| crystal | symmetry | functional | density of electronic states g(E) within roughly 0.4 eV on either side of the Fermi level [states/eV per atom] |
|---|---|---|---|
| AgLaSi | Cmcm | HISS | 0.240 |